CH2CCHCCH adsorbed on Si-terminated PtSi(011) (axes b < a < c) was studied in detailed balance with unit sticking on RPBE//rev-vdW-DF2 (remark: the same calculation in rev-vdW-DF2 missed its lab check on binding energies), where its log10 of the desorption rate constant in s⁻¹ (200 °C) equals -6.2, its log10 of the desorption rate constant in s⁻¹ (300 °C) equals -1.9 and its log10 of the desorption rate constant in s⁻¹ (400 °C) equals 1.1. Within detailed balance with unit sticking on r²SCAN+rVV10//rev-vdW-DF2, surface-bound Si2H6 on silicon-terminated tetragonal MoSi2(112) (remark: the same calculation in rev-vdW-DF2 missed its lab check on binding energies) is found to have a log10 of the desorption rate constant in s⁻¹ (200 °C) of 11.6, a log10 of the desorption rate constant in s⁻¹ (300 °C) of 12.1 and a log10 of the desorption rate constant in s⁻¹ (400 °C) of 12.4. Within detailed balance with unit sticking on r²SCAN+rVV10//rev-vdW-DF2, the SiI(CH3)3/Mo(110) adsorption system (remark: the same calculation in rev-vdW-DF2 missed its lab check on binding energies) is found to have a log10 of the desorption rate constant in s⁻¹ (200 °C) of 3.4, a log10 of the desorption rate constant in s⁻¹ (300 °C) of 5.5 and a log10 of the desorption rate constant in s⁻¹ (400 °C) of 7.0. SiCl2 adsorbed on Cu(111) was studied in detailed balance with unit sticking on r²SCAN+rVV10//rev-vdW-DF2 (remark: the same calculation in rev-vdW-DF2 missed its lab check on binding energies), where its log10 of the desorption rate constant in s⁻¹ (200 °C) equals -8.1, its log10 of the desorption rate constant in s⁻¹ (300 °C) equals -3.9 and its log10 of the desorption rate constant in s⁻¹ (400 °C) equals -1.0. Within detailed balance with unit sticking on optB88-vdW//rev-vdW-DF2, adsorbed HN(CH3)2 on Al-terminated RuAl(100) (remark: the same calculation in rev-vdW-DF2 missed its lab check on binding energies) is found to have a log10 of the desorption rate constant in s⁻¹ (200 °C) of 5.4, a log10 of the desorption rate constant in s⁻¹ (300 °C) of 7.4 and a log10 of the desorption rate constant in s⁻¹ (400 °C) of 8.7. Within detailed balance with unit sticking on optB88-vdW//rev-vdW-DF2, SiHCl3 on the mixed cobalt/silicon-terminated CoSi (100) surface (remark: the same calculation in rev-vdW-DF2 missed its lab check on binding energies; a pose with a barely broken bond is lower; some starts fell apart, so it may be short-lived) is found to have a log10 of the desorption rate constant in s⁻¹ (200 °C) of 4.6, a log10 of the desorption rate constant in s⁻¹ (300 °C) of 6.6 and a log10 of the desorption rate constant in s⁻¹ (400 °C) of 8.0. the SiCl2I2/TiSi(210) adsorption system (Si-terminated surface, crystal axes chosen so that b < c < a) was studied in detailed balance with unit sticking on rev-vdW-DF2 (remark: this method missed its lab check on binding energies; an adsorbate has partly split; some starts fell apart, so it may be short-lived), where its log10 of the desorption rate constant in s⁻¹ (200 °C) equals -4.5, its log10 of the desorption rate constant in s⁻¹ (300 °C) equals -0.9 and its log10 of the desorption rate constant in s⁻¹ (400 °C) equals 1.7. Within detailed balance with unit sticking on r²SCAN+rVV10//rev-vdW-DF2, the CF4/Rh(111) adsorption system (remark: the same calculation in rev-vdW-DF2 missed its lab check on binding energies; the slab's lower magnetic state isn't used) is found to have a log10 of the desorption rate constant in s⁻¹ (200 °C) of 12.4, a log10 of the desorption rate constant in s⁻¹ (300 °C) of 12.7 and a log10 of the desorption rate constant in s⁻¹ (400 °C) of 12.8. Within detailed balance with unit sticking on RPBE//rev-vdW-DF2, TiF3 on Si-terminated C54-TiSi2(111) (remark: the same calculation in rev-vdW-DF2 missed its lab check on binding energies) is found to have a log10 of the desorption rate constant in s⁻¹ (200 °C) of 5.2, a log10 of the desorption rate constant in s⁻¹ (300 °C) of 7.1 and a log10 of the desorption rate constant in s⁻¹ (400 °C) of 8.4. Ru(dmpd)2 adsorbed on Ru(10-11) (dmpd: 2,4-dimethylpentadienyl) was studied in detailed balance with unit sticking on r²SCAN+rVV10//rev-vdW-DF2 (remark: the same calculation in rev-vdW-DF2 missed its lab check on binding energies), where its log10 of the desorption rate constant in s⁻¹ (200 °C) equals -1.4, its log10 of the desorption rate constant in s⁻¹ (300 °C) equals 1.9 and its log10 of the desorption rate constant in s⁻¹ (400 °C) equals 4.1. Within detailed balance with unit sticking on optB88-vdW//rev-vdW-DF2, Al(N(CH3)2)F2 on the Al-terminated γ-TiAl(110) surface (remark: the same calculation in rev-vdW-DF2 missed its lab check on binding energies) is found to have a log10 of the desorption rate constant in s⁻¹ (200 °C) of -8.2, a log10 of the desorption rate constant in s⁻¹ (300 °C) of -3.7 and a log10 of the desorption rate constant in s⁻¹ (400 °C) of -0.5. surface-bound SiH2F2 on silicon-terminated tetragonal WSi2(112) was studied in detailed balance with unit sticking on optB88-vdW//rev-vdW-DF2 (remark: the same calculation in rev-vdW-DF2 missed its lab check on binding energies), where its log10 of the desorption rate constant in s⁻¹ (200 °C) equals 12.3, its log10 of the desorption rate constant in s⁻¹ (300 °C) equals 12.7 and its log10 of the desorption rate constant in s⁻¹ (400 °C) equals 12.9.